Q: What does r²SCAN+rVV10 give for the reaction BH3(g) → BH2* + H* (dissociative adsorption) at the two atoms of one dimer (bare Si and bare Si) on clean Si(001)-(2×1) under −1.5% biaxial strain (2.29 nm² supercell) (remark: not checked against measurements)?
A: The adsorption energy before reaction (negative if bound) is -2.15 eV and the reaction energy (from the separated reactants to the product) is -2.11 eV.

Task: estimate the HSE06-D3(BJ)//r²SCAN+rVV10 result for the reaction O-H* + AlMe3 → O-AlMe2* + CH4 (first ligand exchange) on OH-terminated amorphous SiO2 (4.1 OH nm⁻²) (cell area 1.45 nm²) (remark: not checked against measurements; one patch of a glass that a learned potential made).
Answer: adsorption energy before reaction (negative if bound) -1.10 eV, reaction energy (from the separated reactants to the separated products) -2.43 eV, reaction energy (from the separated reactants to the separated products, at the best site found) -2.64 eV, reaction energy (from the separated reactants to the adsorbed products, before desorption) -2.53 eV and desorption energy of the gaseous product 0.10 eV

Task: estimate the r²SCAN+rVV10 result for the etch step HCl(g) → Cl (on 1 Hf) + H (on 1 O) (HCl splitting its H-Cl bond, starting over Hf and O) on hydroxylated monoclinic HfO2(001), with 7.6 bridging OH per nm² (1.06 nm² supercell) (remark: not checked against measurements).
Answer: adsorption energy before reaction (negative if bound) -0.40 eV and reaction energy (from the separated reactants to the product) -1.60 eV

Q: What does HSE06-D3(BJ)//r²SCAN+rVV10 with a ωB97M-V cluster correction give for the reaction SiH2Cl2(g) → SiH2Cl* + Cl* (dissociative adsorption; SiH2Cl goes to the Ge atom and Cl to the Si atom) at the two atoms of one dimer (bare Ge and bare Si) on otherwise hydrogen-covered germanium (001)-(2×1) surface (2.56 nm² supercell) (remark: not checked against measurements)?
A: The adsorption energy before reaction (negative if bound) is -0.51 eV and the reaction energy (from the separated reactants to the product) is -2.13 eV.

Q: What does ωB97M-V//r²SCAN+rVV10 give for the reaction B(CH3)3(g) → B(CH3)2* + CH3* (dissociative adsorption) at two neighbouring atoms of a step's edge (bare Si and bare Si) on otherwise H-terminated 4H-SiC(000-1) with bilayer steps (2.62 nm² supercell) (remark: not checked against measurements; a structure isn't fully relaxed; its electronic state is in doubt)?
A: The adsorption energy before reaction (negative if bound) is -1.46 eV and the reaction energy (from the separated reactants to the product) is -2.97 eV.

Task: estimate the HSE06-D3(BJ)//r²SCAN+rVV10 result for the reaction SiH4(g) → SiH3* + H* (dissociative adsorption) at the two atoms of one dimer (bare Ge and bare Ge) on otherwise hydrogen-covered germanium (001)-(2×1) surface (2.56 nm² supercell) (remark: not checked against measurements).
Answer: adsorption energy before reaction (negative if bound) -0.45 eV and reaction energy (from the separated reactants to the product) -1.79 eV

Q: What does ωB97M-V//r²SCAN+rVV10 give for the reaction NH3(g) + C2H5* → NH2* + C2H6(g) (exchange with a surface group; the molecule's H atom bonds to the surface group's C atom, and the rest of the molecule stays on the surface) at a surface Ga atom on otherwise adsorbate-free GaN(11-20) surface (H on an adjacent N, 1.14 nm² surface cell) (remark: not checked against measurements)?
A: The adsorption energy before reaction (negative if bound) is -1.43 eV, the reaction energy (from the separated reactants to the separated products) is -0.44 eV, the reaction energy (from the separated reactants to the adsorbed products, before desorption) is -0.86 eV and the desorption energy of the gaseous product is 0.42 eV.

Q: What does ωB97M-V//r²SCAN+rVV10 give for the reaction N-H* + Ru(EtCp)(dmpd) → N-Ru(EtCp)* + Hdmpd (first ligand exchange; dmpd = 2,4-dimethylpentadienyl) on β-phase Si3N4(0001) with surface group densities of 6.0 nm⁻² (NH2) and 6.0 nm⁻² (NH) (1.50 nm² supercell) (remark: not checked against measurements)?
A: The adsorption energy before reaction (negative if bound) is -0.80 eV, the reaction energy (from the separated reactants to the separated products) is 1.19 eV, the reaction energy (from the separated reactants to the separated products, at the best site found) is 1.09 eV, the reaction energy (from the separated reactants to the adsorbed products, before desorption) is 0.69 eV and the desorption energy of the gaseous product is 0.51 eV.